Calculated properties

Calculations on gaseous Si(CF3)Cl3 (name: trichloro(trifluoromethyl)silane) with binary-encounter-Bethe (BEB) theory on G0W0 levels//ωB97X-D3(BJ) (remark: not checked against measurements) yield a total electron-impact ionization cross section at 200 eV of 13.5 Å², a total electron-impact ionization cross section at 500 eV of 8.23 Å² and a total electron-impact ionization cross section at 1000 eV of 5.07 Å². With binary-encounter-Bethe (BEB) theory on G0W0 levels//ωB97X-D3(BJ), we obtain for gaseous TiF2Cl2 (name: dichlorodifluorotitanium) (remark: not checked against measurements) a total electron-impact ionization cross section at 200 eV of 9.72 Å², a total electron-impact ionization cross section at 500 eV of 5.97 Å² and a total electron-impact ionization cross section at 1000 eV of 3.69 Å².